Formula  Space group  Case  Functional  Remark  Result
gas-phase reaction SeF2 → SeF + F  -  -  a collision-limit estimate on CCSD(T)//PBE0-D3(BJ)  not checked against measurements  log10(k∞,max/s⁻¹) at 200 °C -21.2; log10(k∞,max/s⁻¹) at 300 °C -14.7; log10(k∞,max/s⁻¹) at 400 °C -10.1
CH3CO* → CH2CO* + H* on Ir(211)  -  -  RPBE//rev-vdW-DF2  -  activation energy from the adsorbed reactant 1.13 eV
tetragonal (P42/nmc) ZrO2 with Y on 6.25% of the cation sites and compensating vacancies on 1.56% of the O sites  -  clamped to the polar phase's (001) plane at +2% biaxial strain, in its own lowest orientation, one quasi-random Zr30Y2O63 cell  HSE06 on r²SCAN+rVV10 geometries  the same calculation in r2SCAN+rVV10 missed its lab check; the tetragonal cell is distorted, and is tetragonal only on average  energy relative to the polar orthorhombic Pca2_1 film -5.8 meV per formula unit
alpha-quartz silicon(IV) oxide  No. 154  nearest-neighbor V_Si–H_i pair, q = -2, S = 1/2, approximately C1 symmetry  PBEsol on HSE06 geometries  -  total net spin on hydrogen atoms 0.00 electrons; total net spin on oxygen atoms 1.00 electrons; total net spin on silicon atoms 0.00 electrons